Calculated properties

Q: What does DFT-PBEsol give for the (110) surface of rubidium potassium fluoride Rb4KF5 (I4/m, no. 87) (12.4 Å thick film)?
A: The E_surf is 0.27 J/m².

Task: estimate the DFT-r2SCAN result for the (11-20) surface of yttrium copper phosphide YCuP (P-6m2, no. 187) (11.7 Å thick film).
Answer: E_surf 1.60 J/m²

Q: What does DFT-r2SCAN give for the TiHfCN (110) surface (P4/mmm, no. 123) (8.8 Å thick film)?
A: The E_surf is 1.61 J/m².

Q: What does DFT (LDA) give for the (001) surface of nickel gold silicide Ni4Au2Si7 (C2/m, no. 12) (7.5 Å thick film) (remark: doubtful: it includes the strain energy of another functional's geometry)?
A: The E_surf is 2.29 J/m².

Task: estimate the DFT-PBEsol result for the (100) surface of W2Mo8Cr intermetallic (C2/m, no. 12) (7.6 Å thick film).
Answer: E_surf 3.81 J/m²

Q: What does DFT-r2SCAN give for the (010) surface of magnesium lead tin selenide MgPb2SnSe4 (C2/m, no. 12) (8.3 Å thick film)?
A: The E_surf is 0.27 J/m².

Q: What does r2SCAN+SOC give for the antifluorite dicalcium stannide (311) surface (11.3 Å thick film) (remark: doubtful: it includes the strain energy of another functional's geometry)?
A: The E_surf is 1.03 J/m².

Task: estimate the DFT-PBEsol result for the (100) surface of potassium lithium chromium oxide KLiCrO4 (I-4, no. 82) (11.0 Å thick film).
Answer: E_surf 0.16 J/m²

Task: estimate the DFT-r2SCAN result for the (100) surface of Sr2ZnWO6 (strontium zinc tungstate) (I4/m, no. 87) (8.3 Å thick film).
Answer: E_surf 1.26 J/m²

Task: estimate the SevenNet-l3i5 (machine-learned potential) result for the (110) surface of W5Ir4Ni intermetallic (P4/mmm, no. 123) (5.8 Å thick film).
Answer: E_surf 2.89 J/m²

Task: estimate the PET-OMat-S (machine-learned potential) result for the (110) surface of WCr3 intermetallic (Fm-3m, no. 225) (4.1 Å thick film).
Answer: E_surf 3.06 J/m²

Q: What does HSE12 give for the (101) surface of Sc4Zn intermetallic (I4/mmm, no. 139) (12.7 Å thick film) (remark: doubtful: it includes the strain energy of another functional's geometry)?
A: The E_surf is 1.46 J/m².

Q: What does PET-OMAD-S (machine-learned potential) give for the (11-20) surface of Nb2Ru intermetallic (P-3m1, no. 164) (4.5 Å thick film)?
A: The E_surf is 2.27 J/m².

Q: What does DFT-HSE06 give for the (010) surface of ZnSnAsSb (Cc) (8.6 Å film)?
A: The E_surf is 0.53 J/m².

Q: What does DFT-r2SCAN give for the (010) surface of Ca3Zn4 intermetallic (Immm, no. 71) (8.8 Å thick film)?
A: The E_surf is 0.88 J/m².

Q: What does DFT-HSE06 give for the (101) surface of RaCd2P2 (I4/mmm) (12.2 Å film)?
A: The E_surf is 0.57 J/m².